a 4-atom Ta cluster on bare θ-TaN(0001), ending in Ta, lowest flat-lying form / DFT-PBEsol / shortest Ta-Ta bond length in the cluster 2.54 angstrom / distance to the nearest surface Ta atom 2.64 angstrom / qB(cluster) -0.44 e / net spin magnetization of the cluster by Hirshfeld partitioning 0.0 Bohr magnetons / cluster–substrate binding energy excluding the relaxation of the detached cluster (positive = bound) 17.20 eV
a 4-atom Ta cluster on bare TiN(111), ending in Ti, lowest heaped or upright form / DFT-PBEsol (remark: includes a change of the slab's own moment; the slab's magnetism may be an artefact) / shortest Ta-Ta bond length in the cluster 2.51 angstrom / distance to the nearest surface Ti atom 2.55 angstrom / qB(cluster) -1.25 e / net spin magnetization of the cluster by Hirshfeld partitioning 0.0 Bohr magnetons / cluster–substrate binding energy excluding the relaxation of the detached cluster (positive = bound) 11.53 eV
a 2-atom Ta cluster on α-cristobalite SiO2(101) with 4.9 single silanols per nm², lowest flat-lying form / r2SCAN+rVV10 (remark: may include a change of the surface itself) / shortest Ta-Ta bond length in the cluster 2.29 angstrom / distance to the nearest surface O atom 2.00 angstrom / qB(cluster) 1.16 e / net spin magnetization of the cluster by Hirshfeld partitioning 0.1 Bohr magnetons / cluster–substrate binding energy excluding the relaxation of the detached cluster (positive = bound) 2.41 eV